crystal  symmetry  case  theory  remark  magnetic moment [μB per atom]
GdAlO3 perovskite  Pnma  -  PBE+U  -  1.4
Ni3Fe3Sn2  P-6m2  -  revTPSS  -  0.9
Mn2AsBr  P3m1  on the lattice of Mn2PBr  optB88-vdW  -  0.0
Cd2Co3O5  I-4m2  -  DFT (PBE)  -  0.9
Mo4FeCoB4  P4/m  +1% biaxial strain in the (110) plane  DFT (LDA)  -  0.2
BaGd  Pm-3m  +2% biaxial strain in the (001) plane  DFT (r2SCAN)  -  4.0
SrBaRu2O6  Fm-3m  at 8 GPa  DFT (PBE)  -  0.3
AgFeC2O6  R-3  -2% uniaxial strain along [0001]  revPBE  not the ground state  0.5
HfMn6Sn6  P6/mmm  -  DFT (r2SCAN)  -  1.1
Sr2TiMnO6  P4/mmm  -  SCAN  not the ground state  0.3
Rb2LiCrF6  Fm-3m  -  DFT (r2SCAN)  -  0.3
Co4MnC2P  I4/mcm  -  DFT (PBE)  -  0.7
SrPbRu2O6  I-42m  -  r2SCAN+rVV10  -  0.4
chromium tantalate  Cmmm  -  hybrid DFT (HSE06)  -  0.5
Lu2Mn12P7  Pm  -  DFT (PBE)  -  0.2
Cu2SnO4  Fd-3m  -  DFT (PBEsol)  -  0.3
NaNi2BiO4  P4/nmm  -  DFT (r2SCAN)  -  0.0
TiBiSc2O6  R32  on the lattice of TiYSc2O6  SCAN  -  0.1
VNbC2  P-6m2  -  DFT (PBEsol)  -  0.1
HgCoAlO4  Imma  -  DFT (r2SCAN)  -  0.0
monoclinic CuMnO2  -  +0.75% uniaxial strain along [010]  DFT (PBE)  doubtful: the smearing may have much effect on the result  1.0
GdGa3B4O12  R32  -  DFT (PBE)  -  0.3
Fe3Pt4Ni5  Pmmm  +2.4% uniaxial strain along [001], other dimensions held  DFT (r2SCAN)  -  1.3
YNi4B4  P42/nmc  -  DFT (PBE)  -  0.0